SevenNet-l3i5+D3(BJ) (machine-learned potential) run on ordered HgBr1.5I0.5 (space group Cm) finished: mean atomic volume = 33.4 Å³/atom
DD-PBE0 run on SrCaS2 (space group R-3m) finished: calculated minimum direct band gap = 4.630 eV